DFT results

Formula; Space group; Case; Method; Calculated energy gap [eV]; lab value
Al2InP3; No. 156; under 4 GPa pressure; hybrid DFT (HSE06); 1.87; -
α-germanium monosulfide; -; -; DFT (PBE); 1.06; band gap 1.65 eV (orthorhombic, direct)
cubic diamond (carbon); -; biaxially strained by +1% in the (111) plane; HSE06@PBE; 5.20; unstrained C (diamond, Fd-3m): band gap 5.45 eV
NbTa2N3; No. 189; (0001) plane strained biaxially by -1.5%, remaining dimensions unchanged; DFT (PBE); 0.00; -
TiSiC2; No. 8; under 1.5 GPa pressure; HSE06+D3(BJ); 1.70; -
InSc3Y4N8; No. 10; -; hybrid DFT (HSE06); 1.40; -
SnGe2Se3; No. 12; biaxially strained by +1.5% in the (010) plane; DFT (LDA); 0.18; -
WHfEuKO6; No. 216; under 6 GPa pressure; TPSS; 0.00; -